Computed values

monoclinic HfO$_{2}$(001) bearing 7.6 bridging OH per nm² (hydroxylated), reaction O-H* + AlEt3 → O-AlEt2* + C2H6 (first ligand exchange), computational cell spanning 1.06 nm^2 by HSE06-D3(BJ)//r2SCAN+rVV10 → theoretical band gap of the thin slab before the reaction step (surface states included) 5.94 eV, energy of the slab's highest occupied state with respect to vacuum prior to reaction -7.85 eV, vacuum-referenced LUMO level of the slab prior to the reaction -1.92 eV, theoretical transition-state bandgap of the thin slab with surface states included 4.77 eV, theoretical post-reaction bandgap of the thin slab with surface states included and any volatile product desorbed 4.72 eV, vacuum-aligned highest occupied eigenvalue of the slab in the final state without any gas-phase product -6.64 eV
Si(111), with one H on each top Si atom, etch step (*Si)3Si(OH) + H2O(g) + NH3(g) → (*Si)2Si(OH)2 + *SiH + NH3(g) (H2O breaking the Si-Si back bond, with NH3 as the proton's relay), 1.15 nm² cell by HSE06-D3(BJ)//r2SCAN+rVV10 (remark: its k-points omit Γ, so the gap may be too wide; the saddle covers only part of the step) → theoretical transition-state bandgap of the thin slab with surface states 1.83 eV
α-Al$_{2}$O$_{3}$(0001) bearing 15.3 bridging OH per nm² (hydroxylated), reaction O-Ti(OiPr)3* + H2O → O-Ti(OH)(OiPr)2* + iPrOH (co-reactant's ligand exchange; following O-H* + Ti(OiPr)4 → O-Ti(OiPr)3* + iPrOH; the grafted Ti is bonded to one O and two OH of the surface), computational cell spanning 1.37 nm^2 by HSE06-D3(BJ)//r2SCAN+rVV10 → theoretical band gap of the thin slab before the reaction step (surface states included) 5.59 eV, energy of the slab's highest occupied state with respect to vacuum prior to reaction -6.65 eV, vacuum-referenced LUMO level of the slab prior to the reaction -1.06 eV, theoretical transition-state bandgap of the thin slab with surface states included 5.12 eV, theoretical post-reaction bandgap of the thin slab with surface states included and any volatile product desorbed 5.34 eV, vacuum-aligned highest occupied eigenvalue of the slab in the final state without any gas-phase product -6.46 eV
α-cristobalite SiO2(101) with 4.9 single silanols per nm², reaction O-Al(NMe2)2* + H2O → O-Al(NMe2)(OH)* + HNMe2 (co-reactant's ligand exchange; following O-H* + Al(NMe2)3 → O-Al(NMe2)2* + HNMe2; the grafted Al is bonded to one O and one OH of the surface), 1.63 nm² cell by HSE06-D3(BJ)//r2SCAN+rVV10 → theoretical band gap of the thin slab before the reaction step (surface states included) 5.01 eV, energy of the slab's highest occupied state with respect to vacuum prior to reaction -6.07 eV, vacuum-referenced LUMO level of the slab prior to the reaction -1.06 eV, theoretical transition-state bandgap of the thin slab with surface states included 5.03 eV